Simulation summary

## AsNbO4 (space group Pna21, No. 33), uniaxial strain ∥ [001]: +2.4%, transverse dimensions constant
DFT (PBEsol) results
mean nearest-neighbour (NN) spacing: 1.858 Å
d_min(Nb–first shell): 1.848 Å
distance from Nb to its farthest first-shell neighbor: 2.266 Å

## Au4Zr (space group Pnma, No. 62), [100], [010] shear strain component = +2.25%
DFT (PBE) results
mean nearest-neighbour (NN) spacing: 2.872 Å
d_min(Au–first shell): 2.838 Å
distance from Au to its farthest first-shell neighbor: 3.053 Å

## NbTiB2 (space group P4/mmm, No. 123), lattice parameters set to TiNbC2 values
DFT (PBE) results
mean nearest-neighbour (NN) spacing: 2.199 Å
mean bond length between the B site and its 6 nearest neighbours: 2.208 Å

## MgAl2S2Se2 (space group C2), on the lattice of MgGa2S2Se2
DFT (PBEsol) results
mean nearest-neighbour (NN) spacing: 2.331 Å
mean bond length between the Al site and its 4 nearest neighbours: 2.332 Å